Calculated properties

[rev-vdW-DF2//r2SCAN+rVV10] bare Ru(0001), reaction [C2H3O2]* + AlMe2(OiPr) → Me* + [C2H3O2]AlMe(OiPr)* (AlMe2(OiPr) = isopropoxodimethylaluminium) at a full inhibitor layer of acetic acid (bound by AcOH → C2H3O2* + ½ H2; 7.6 per nm²), 1.57 nm² cell (remark: not checked against measurements): transition-state energy (relative to the separated reactants) = 1.01 eV, activation barrier (from the adsorbed state) = 1.84 eV, reaction energy (from the separated reactants to the adsorbed products) = -0.48 eV